First-principles data

Formula; Space group; Case; Functional; Remark; Result
hcp Y; P63/mmc; (20-21) surface; r2SCAN meta-GGA; -; surface formation energy 1.05 J/m2
AgMg2AlSe4 (001) surface; I-42m; -; r2SCAN+rVV10; -; surface formation energy 0.75 J/m2
MgZnC8O8N12H20Cl4; P-1; -; HSE06+D3; -; volume per atom 10.2 Å^3/atom
Ta4W3 (112) surface; I4/mmm; -; r2SCAN meta-GGA; -; surface formation energy 3.14 J/m2
LiMgIn; P3m1; -; r2SCAN meta-GGA; -; volume per atom 20.6 Å^3/atom
Cs2SiSe4; C2/m; -; HSE06 hybrid DFT; -; calculated band-gap energy 2.93 eV
Sr7Zr8Sb(BO3)16; P-1; -; DFT (PBEsol); the magnetic order is undecided; magnetization M 0.01 Bohr magnetons per atom
Bi4O7; P-1; -; r2SCAN+rVV10; -; "D_calc 9.32 g/cm³; energy relative to competing phases -9 meV per atom; crystal binding energy relative to isolated atoms 4.00 eV per atom"
AgHg2InS4; Cm; vanadium incorporated on the indium sublattice; the study of a defect (r2SCAN+rVV10, against HSE06's band edges); -; mid-gap defect formation energy in the most favourable chemical-potential limit 0.72 eV
In2SbS; P4/mmm; -; r2SCAN+rVV10; -; magnetization M 0.00 Bohr magnetons per atom
Ho5Co2Bi; I4/mcm; -; r2SCAN+rVV10; -; "D_calc 10.04 g/cm³; energy relative to competing phases 53 meV per atom; N(EF) 0.61 per eV per atom"
NaYO2; R-3m; -; r2SCAN meta-GGA; -; formation enthalpy -3.04 eV per atom
BaAg8Cd3Zn12Ga8S32; P1; -; r2SCANh; -; formation enthalpy -0.85 eV per atom
Sc2GeSe4; Fd-3m; -; r2SCAN+rVV10; -; formation enthalpy -1.39 eV per atom
Ga3SiCN3; Pm; -; G0W0@r2SCAN (with r2SCAN's spin-orbit coupling added); -; "calculated spin-orbit-corrected G0W0 minimum direct gap 4.16 eV; smallest vertical gap minus band gap by single-shot GW including spin-orbit effects 0.00 eV"
LuBi3O6; R-3; -; r2SCANh; -; "calculated minimum direct energy gap 3.59 eV; D_calc 8.81 g/cm³; energy relative to competing phases 74 meV per atom"